DFT results

| Formula | Space group | measured | Functional | Result |
|---|---|---|---|---|
| In2STe2 | Imm2, no. 44 | - | r2SCAN+rVV10 | rigidity modulus 14 GPa; E-modulus 36 GPa |
| Cu2HgSe3SnTe(110) surface | Cm, no. 8 | - | r2SCAN+rVV10 | surface energy γ 0.5 J/m^2 |
| NaB6 | Pm-3m | NaB6 (phase not stated): density = 2.12 g/cm³ (300 K, pycnometric) | r2SCAN | calculated density 2.04 g cm⁻³; decomposition energy (negative if stable) 37 meV/atom; cohesive energy 5.52 eV atom⁻¹; D(E_F) 0.15 per eV per atom |
| Rb4S4Sn | P-43n, no. 218 | - | HSE06 | net magnetic moment μ 0.0 Bohr magnetons per atom |